DFT results

## Nb3WMo4 [P4/mmm]
MACE-MPA-0 (machine-learned potential) results
B_0: 280 GPa

## tetragonal LaLuH₄ [P4/nmm], SL with (m, n) = (2, 2)
PET-OMat-S (machine-learned potential) results
isotropic shear modulus μ (Hill approximation): 40.71 GPa
Hill Young's modulus E_H: 102.8 GPa
VRH Poisson's ratio: 0.262
longitudinal wave speed c_L in a polycrystal: 4.257 km s⁻¹
S-wave velocity of the polycrystalline material: 2.416 km s⁻¹
Debye temperature (elastic): 343.6 K

## tetragonal K₂MgHfTe₄ [I-42m]
hybrid DFT (HSE06) results
cell volume per atom: 35 Å³/atom

## MgScCu2 [Fm-3m]
hybrid DFT (HSE06) results
cell volume per atom: 16 Å³/atom

## antiperovskite La₃AlC
hybrid DFT (HSE06) results
density of states N(E) averaged over approximately E_F ± 0.4 eV: 0.502 states/eV per atom

## orthorhombic ordered Ta₃.₅Nb₀.₅Pt [Amm2]
BEEF-vdW results
cell volume per atom: 18 Å³/atom

## Ba3Ga2WO9 [P-3m1]
DFT (r2SCAN) results
softest optical mode frequency at q = 0 (negative if unstable): 73.70 cm-1
average lattice thermal conductivity at 300 K: 2.969 W m⁻¹ K⁻¹
κ_lat ⊥ c at 300 K: 2.838 W m⁻¹ K⁻¹
lattice thermal conductivity κ_L along c at 300 K: 3.231 W m⁻¹ K⁻¹
isotopically pure lattice thermal conductivity κ_pure at 300 K, averaged over x, y and z: 2.974 W m⁻¹ K⁻¹

## rhombohedral Na₄AgCl₅ [R-3m]
optPBE-vdW results
softest optical mode frequency at q = 0 (negative if unstable): 45.36 cm-1

## HfPd5 [Cmmm]
hybrid DFT (HSE06) results
calculated energy band gap: 0.0 eV

## orthorhombic La₂NiCu [Amm2]
MACE-MPA-0 (machine-learned potential) results
remark: without LO-TO splitting
highest optical phonon frequency at Γ: 136 cm-1

## monoclinic La₄S₂TeSeH₄ [C2/m]
r²SCAN+D3(BJ)-ATM results
softest optical mode frequency at q = 0 (negative if unstable): 83.39 cm-1
one-third of the trace of the high-frequency dielectric tensor: 7.366
orientationally averaged refractive index in the long-wavelength limit: 2.714

## orthorhombic NaBiHf₂O₆ [Imm2], -1% strain applied along the [001] axis
HISS+SOC results
remark: without LO-TO splitting
highest optical phonon frequency at Γ: 830 cm-1

## In5GaAs2P4 [C2]
DFT (PBEsol) results
calculated smallest direct gap: 0.363 eV

## orthorhombic Mn₂Co₃Tl [Cmmm]
hybrid DFT (HSE06) results
remark: doubtful: it relaxed to a cell whose proportions differ from the given one's by over 8%
density of states N(E) averaged over approximately E_F ± 0.2 eV: 0.289 states/eV per atom
DOS spin polarization near E_F: -16.11 %
largest on-site spin moment: 4.141 μB

## tetragonal ordered Mg₀.₅Cd₀.₂₅Zn₀.₂₅O [I-42m]
r²SCAN+D3(BJ) results
remark: without LO-TO splitting
highest optical phonon frequency at Γ: 539 cm-1

## hexagonal Hf₄C₂AsSe [P-6m2]
DFT (PBEsol) results
calculated energy band gap: 0.0 eV

## orthorhombic RbO [Cmce]
DFT (PBEsol) results
largest normal-mode wavenumber at the simulation cell's Brillouin-zone center: 840.8 cm-1

## tetragonal ordered Hg₀.₅Zn₀.₅Se [P-4m2], under an applied pressure of 1.5 GPa
DFT (r2SCAN) results
unit cell dimension a: 4.124 angstrom
c-axis length: 5.960 angstrom
calculated density: 6.945 g/cm3
mean nearest-neighbour (NN) spacing: 2.499 angstrom
shortest Se nearest-neighbour distance: 2.451 angstrom
maximum first-shell bond length around selenium: 2.644 angstrom

## rhombohedral NiRhAl₂ [R3m]
HSE12s+SOC results
calculated energy band gap: 0.0 eV

## monoclinic Sn₂TaSe₄Te₂ [C2/m], (001) in-plane biaxial strain of -1%
rVV10 results
remark: without LO-TO splitting
highest optical phonon frequency at Γ: 193 cm-1

## HfTiO4 [I41md]
SCAN results
calculated smallest direct gap: 2.999 eV

## tetragonal Pd₅Au [P4/mmm]
hybrid DFT (HSE06) results
remark: doubtful: it relaxed to a cell whose proportions differ from the given one's by over 8%
cell volume per atom: 15 Å³/atom

## rhombohedral ordered Ba₀.₅Sr₀.₅HfO₃ [R3], strained +1.5% in shear between [0001] and [11-20]
DFT (r2SCAN) results
ε(0): 13

## tetragonal ordered Zn₂Se₀.₅S₀.₅Po [I-4], +2% strain applied along the [110] axis
DFT (r2SCAN) results
calculated smallest direct gap: 0.832 eV

## trigonal Sc₃In₂GaN₆ [P3m1], strained +3.38% in shear between [1-100] and [0001]
rev-vdW-DF2 results
calculated energy band gap: 1.2 eV

## monoclinic SnPbSeTe [C2]
PET-OMat-S (machine-learned potential) results
E_form: -0.4 eV atom⁻¹

## KCdGaTe3 [P1]
hybrid DFT (HSE06) results
calculated energy band gap: 1.1 eV

## cubic MgS₂ [Pa-3], (001) in-plane biaxial strain of -2%
PET-OMAD-S (machine-learned potential) results
cell volume per atom: 18 Å³/atom

## orthorhombic ordered Sc₀.₇₅Al₀.₂₅N [Cmmm]
WC results
calculated energy band gap: 0.2 eV

## tetragonal BaPtSn₃ [I4mm]
DFT (PBEsol) results
cell volume per atom: 26 Å³/atom

## rhombohedral ordered GaP₀.₈Sb₀.₂ [R3m]
DFT (r2SCAN) results
calculated smallest direct gap: 0.238 eV

## tetragonal PdGa₂ [I4/mcm]
DFT (PBEsol) results
density of states N(E) averaged over approximately E_F ± 0.4 eV: 0.394 states/eV per atom
largest normal-mode wavenumber at the simulation cell's Brillouin-zone center: 257.4 cm-1
direction-averaged ω_p: 6.682 eV
ħω_p,ab: 7.128 eV
ħω_p,c: 5.685 eV
direction-averaged ρλ: 9.975 10⁻¹⁶ Ω m²